Calculated properties

Calculations on Cu3TaO4 (space group C2/c, #15) with r2SCAN yield a formation energy of -1.6 eV/atom.

Calculations on NiAlO2(OH)2 (space group Pmc2_1, #26) with r2SCAN+U yield a formation energy of -1.8 eV/atom.